Computed values

Formula; Symmetry; Case; Method; Remark; Result
W in place of one Si atom in the top plane of the Si-terminated C49-TiSi2(021) surface; -; axes a < c < b; BEEF-vdW on rescaled rev-vdW-DF2 geometries; "the same calculation in rev-vdW-DF2 missed its lab check on pure metals; the real surface would probably be partly covered by its own adatoms; metastable, as the impurity lies lower away from the site"; "formation energy of substitutional W on the Si site (referenced to the elemental solids) 2.60 eV; segregation energy relative to the equivalent site 5.4 Å below the surface (negative if this site is favored) 0.69 eV"
Si; -; vacancy-mediated nitrogen diffusion on the silicon sublattice, path: the lowest for long-range travel, charge 0; HSE; the same calculation in r2SCAN missed its lab check; "lowest principal value of the elastic dipole difference, saddle point minus orientation-averaged ground state (positive = expansive) -9.7 eV; ΔP2 (ΔP1 ≤ ΔP2 ≤ ΔP3), principal values of the saddle-point elastic dipole minus the orientation-averaged ground-state dipole, positive = expansive 9.9 eV; largest principal value of the saddle-point elastic dipole tensor relative to the orientationally averaged ground-state dipole tensor (positive for lattice expansion) 24.7 eV"
AlN; -; germanium substituting for nitrogen (Ge_{N}), net spin 0 μB at charge +5 and 1 μB at charge +4; DD-r²SCAN; "one charge is never the lowest (negative U); an unsure charge correction; such values missed their lab check"; "vertical emission energy for radiative electron capture at charge state +5 3.17 eV; vertical hole photoionization energy of the defect in charge state +5 3.47 eV"
SiO2 on Si0.75Ge0.25(001) strained to Si; -; "Si atom (bonded to 1 O at 1.68 Å and 3 Si at 2.38 to 2.59 Å; 1.4 Å from the defect's centre; 0.4 Å into the Si0.75Ge0.25 from the interface) at an O vacancy (charge 0; 0.7 Å into the amorphous SiO2 from the interface) in a stack"; r²SCAN ΔSCF on HSE06 geometries; "atoms' shifts narrowly missed their lab check; one small model of the interface; the alloy is an ordered stand-in; the frozen core made Si's shifts 12% too large in test molecules"; Si 2p binding energy shift referenced to the average in the interior of defect-free Si₀.₇₅Ge₀.₂₅ 1.59 eV
amorphous SiO2 with 4.1 OH per nm²; -; "reaction [C6H4N3]* + MoCl5 → Cl* + [C6H4N3]MoCl4 at a full inhibitor layer of benzotriazole (bound by benzotriazole + OH* → C6H4N3* + H2O; 2.1 per nm²), 1.45 nm² cell, gas at 10 Pa"; transition-state theory on r²SCAN+rVV10; "not checked against measurements; from a constrained structure, not a true saddle; one patch of a glass that a learned potential made; the slab has a lower form; with estimated vibrations"; "log10(ν / s⁻¹) of the reaction out of the adsorbed state at 400 °C 13.2; lg(k/s⁻¹) for the reaction starting from the adsorbed state, 400 °C -2.3"
gas-phase dissociation SnH2(OMe2) → SnH(OMe2) + H; -; -; r²SCAN-D4//ωB97X-D3(BJ); not checked against measurements; 0 K bond dissociation energy 2.68 eV
interstitial vanadium inside the layer in free-standing monolayer 2H-WS2; -; -; dielectric-dependent range-separated hybrid r²SCAN; -; "q at EF = E_VBM + Eg/2 0.00 e; highest thermodynamically stable charge state 1 e; q_min (stable charge states) -1 e"
layered hexagonal (held flat) AlN with Si on 18.8% of the cation sites and compensating vacancies on 6.25% of the cation sites; -; stress-free, one quasi-random Al36Si9N48 cell; r²SCAN+rVV10; not checked against measurements; "a lattice parameter 3.237 Å; c lattice parameter 4.160 Å"
NiSi₂; Fm3̄m, No. 225; interstitial hydrogen atom (Hᵢ); r²SCAN + defect scattering theory; "not checked against measurements; the real crystal may never be dilute in its defects; another form may be the real one"; residual resistivity increase per at.% of defects, dilute limit 0.583 μΩ cm per at.%
amorphous InGaZnO4 (cooled at 270 K/ps); -; "O atom (bonded to 3 In and 1 Ga; to 2 In and 1 Ga without the defect; 2.76 Å from the defect) at an O vacancy holding two H (charge 0; as two H on metals; the missing O was bonded to 2 In, 1 Ga and 1 Zn; nearest metals Ga at 1.8 Å, In at 2.2 Å, In at 2.3 Å, Zn at 2.3 Å and In at 3.6 Å)"; r²SCAN; "such values missed their lab check; a learned potential made the glass"; "NQCC C_Q for ¹⁷O 2.65 MHz; asymmetry parameter of the nuclear quadrupole interaction 0.74"
CHC(O)CHCC(C)CC adsorbed on the Ru (101̄1) facet; -; -; RPBE//rev-vdW-DF2; the same calculation in rev-vdW-DF2 missed its lab check; E_f [CH₄(g)/H₂O(g)/H₂(g) reference] 12.36 eV
N-for-O substitution in amorphous In-Ga oxide with 1 In to every 5 Ga; -; at an O site originally bonded to Ga at 1.80 Å, Ga at 1.85 Å, Ga at 1.95 Å, Fermi level at the conduction band minimum, against ½N2 and ½O2; HSE06 (relaxed in HSE06); "a learned potential made the glass; not checked against measurements, and a related check on crystals missed; one site in one model"; "E_f (q = +1) 6.77 eV; E_f (q = 0) 4.82 eV; E_f (q = -1) 3.93 eV"
HfBr₄ on the bare TiN(100) surface; -; coverage 0.86 per nm², intact; r²SCAN+rVV10; -; "slab deformation energy 0.81 eV; adsorbate preparation energy 2.63 eV; interaction energy of the strained adsorbate and surface in the distortion/interaction analysis -7.19 eV; dispersion component of the adsorption energy from the nonlocal correlation functional -0.82 eV; zero-point vibrational energy difference upon adsorption 0.02 eV; highest harmonic wavenumber of the adsorbate 207 cm-1"
neon–silver neutral-atom pair in isolation; -; lowest electronic state found, classical scattering by the repulsive part of the potential, by centre-of-mass energy; scalar-relativistic CCSD(T); not checked against measurements; "σm at 100 eV 3.32 Å²; σm at 300 eV 1.94 Å²; σm at 1000 eV 0.961 Å²; σm at 3000 eV 0.451 Å²"
bare (1̄11) surface of monoclinic HfO₂; -; "N atom (in C2H6N; bonded to 2 C, and to 2 Hf of the surface) of the adsorbed product of the step SiMe3(NMe2) → SiMe3* + NMe2*, coverage 0.76 per nm²"; r²SCAN on r²SCAN+rVV10 geometries; the product may have lower forms; "ground-state Bader charge of N -1.26 e; QTAIM charge of N in the presence of the core hole, including the hole's charge -1.19 e; Bader electrons gained by the adsorbate upon core-hole creation (overestimates the charge transfer) 0.30"
Ge(GeH₃)₂(SiH₃)-H + HO₂⁻ reaction (Ge-H oxidation in water, cluster model of SiGe); -; 3 further explicit waters, etchant at 1 mol/L, one-step oxidation; r²SCAN-D4/SMD//B3LYP-D4; "this method missed its lab check; B3LYP-D4 and ωB97M-V disagree, so the saddle may be misplaced; ωB97M-V's barriers for Ge and SiGe are far above those from measured etch rates"; "Gibbs energy of activation at 25 °C taken as the largest increase from the reactants or any preceding minimum 66.7 kJ/mol; log10 of the per-bond transition state theory rate in s⁻¹ at 25 °C in 1 M etchant 1.1"
W; Im3̄m, No. 229; vacancy-assisted titanium migration, on W's site, paired with a vacancy of W; PBEsol on r²SCAN geometries; the same calculation in r2SCAN missed its lab check on differences between solutes; "diffusion activation energy at the equilibrium vacancy concentration 5.33 eV; Q at fixed vacancy concentration 1.92 eV"
MoO₂Cl₂ on O-precovered Mo(110) (10.7 O/nm²); -; 1.12 nm² cell; optB88-vdW//rev-vdW-DF2; "the same calculation in rev-vdW-DF2 missed its lab check on clean surfaces; the layer rearranges into a higher form than its reference, and a lower one may exist; an adsorbed state may be short-lived; it may split as it lands; the layer has a lower arrangement that the search missed"; "adsorption energy, with more negative values meaning stronger binding -2.68 eV; change in adsorption energy relative to the clean surface (positive = weaker binding) 2.26 eV"
InP; -; defect pair of an indium vacancy and an interstitial hydrogen atom (V_{In}–Hᵢ), in its lowest form at each charge; r²SCAN; -; "relaxation volume ΔV_rel of the -2 charge state, Fermi energy at the valence band edge -14.0 Å3; charge-state -2 relaxation volume, Fermi level pinned to the conduction band edge -41.4 Å3; rate of change of the formation energy with equibiaxial tensile strain in (001), charge -2, Fermi level at the top of the valence band 54 meV/%; strain derivative of the defect formation energy for uniaxial stress along [110] (tensile strain positive), charge state -2, EF at the VBM, minimum over defect orientations 20 meV/%; formation energy change per unit tensile strain under [110] uniaxial stress, highest value over orientations, q = -2, EF at the valence band maximum 34 meV/%"
adsorbate-free Cu (111) facet; -; N atom (bonded to 2 H and N, and to Cu of the surface) of intact adsorbed Me2NNH2, coverage 1.14 per nm²; RPBE ΔSCF on r²SCAN+rVV10 geometries; not checked against measurements; core-level N 1s binding-energy shift (relative to N bonded to 2 H and N in gaseous Me2NNH2, after adding the adsorbate-free surface's work function) -0.10 eV
β-Si3N4; P63/m; Mg on Si's site, net spin 2 μB at charge 0 and 1 μB at charge -1; HSE; such energies were too low in their lab check; "vertical emission energy for radiative electron capture at charge state 0 4.43 eV; vertical hole photoionization energy of the defect in charge state 0 1.34 eV"
ZrO2; P42/nmc; interstitial Pt; DD-RSH-CAM; "a lower state may be missing; spin-orbit coupling matters here, and is left out; less sure for a partly filled d or f shell; an unsure finite-size correction; this method missed its lab check"; "ε(+5/+4) − Ev 1.83 eV; Ec − ε(+5/+4) 4.84 eV"
H interstitial in amorphous In-Ga-Zn-O (In:Ga:Zn = 5:1:3); -; mean over 5 sites with 2 In around the site; HSE; "a learned potential made the glass; probably too shallow; leaves out levels buried in the valence band"; ε_occ(H) − E_CBM, q = -1 -1.55 eV
argon–selenium neutral-atom pair in isolation; -; lowest electronic state found, relative to the separate atoms; scalar-relativistic LDA; not checked against measurements; "interaction potential at an internuclear distance of 1.1 Å 73.27 eV; interaction potential at an internuclear distance of 1.2 Å 47.44 eV; interaction potential at an internuclear distance of 1.3 Å 30.49 eV; interaction potential at an internuclear distance of 1.4 Å 19.50 eV; interaction potential at an internuclear distance of 1.5 Å 12.39 eV; interaction potential at an internuclear distance of 1.6 Å 7.830 eV"